Compound, Symmetry, Functional, Remark, Result, experiment
technetium silicide TcSi3, Cmce, r2SCAN meta-GGA, -, magnetic moment per atom 0.00 μB/atom, -
TaMoMn2, Fm-3m, r2SCAN meta-GGA, -, E_form 0.13 eV atom⁻¹, -
magnesium silicide MgSi5, P21/m, r2SCAN meta-GGA, -, mass density 2.29 g cm⁻³; ΔE vs. competing phases 68 meV/atom; atomisation energy per atom 4.16 eV atom⁻¹; density of states at the Fermi energy 0.07 per eV per atom, -
strontium indium nitride Sr2In3N2, Cmcm, r2SCAN meta-GGA, -, E_form -0.49 eV atom⁻¹, -
KSbO3, R-3, r2SCAN meta-GGA, -, K_0 77 GPa, -
vanadium tungsten nitride VWN3, C2/c, r2SCAN meta-GGA, the magnetic order is undecided, magnetic moment per atom 0.08 μB/atom, -
Cu2Ni2O5, P2/c, r2SCAN+U, -, mass density 6.05 g cm⁻³; ΔE vs. competing phases -3 meV/atom, -
CaF2, P42/mnm, r2SCAN+U, -, mass density 2.73 g cm⁻³, "CaF2 (cubic, Fm-3m): density 3.18 g/cm³ (293 K)"
Na2Ba2Ag2Pb3Bi2Te7, P3m1, HSE06 with spin-orbit coupling, -, offset of the lowest direct bandgap above the fundamental bandgap (HSE06 hybrid functional with spin–orbit interaction) 0.19 eV; HSE06 band gap reduction due to spin-orbit coupling -0.28 eV, -
spinel cobalt ferrite, -, r2SCAN+U, -, K_0 183 GPa, "bulk modulus 179.4 GPa (inverse spinel, 298 K, reciprocal of measured compressibility)"
lithium iron sulfide LiFeS2, R3m, r2SCANh, -, magnetic moment per atom 0.00 μB/atom, -
Ni2MnGeO6, Pna21, r2SCAN+U, -, mass density 5.64 g cm⁻³; ΔE vs. competing phases 58 meV/atom, -